First-principles data

formula  symmetry  theory  remark  result
cubic AlAu3  Pm-3m, cubic  GGA-PBEsol  -  stiffness matrix element C44 33.97 GPa; Poisson's ratio (Voigt–Reuss–Hill average) 0.423; isotropic aggregate V_P 3.545 km/s; v_t (polycrystal) 1.291 km/s; Debye temperature from elastic wave velocities 171.6 K
tetragonal Al3Tl3Zr2  P-4m2, tetragonal  PET-OMAD-S (machine-learned potential)  -  stiffness matrix element C44 33.87 GPa
tetragonal BiLaRb  I4/mmm, tetragonal  MACE-MPA-0 (machine-learned potential)  -  stiffness matrix element C44 9.41 GPa
trigonal BaO8Sc2Si2  P-3, trigonal  rigid-ion Morse (force field)  doubtful: it relaxed to a cell whose proportions differ from the given one's by over 8%  stiffness matrix element C44 20.87 GPa; Poisson's ratio (Voigt–Reuss–Hill average) 0.329; isotropic aggregate V_P 5.470 km/s; v_t (polycrystal) 2.759 km/s; Debye temperature from elastic wave velocities 358.4 K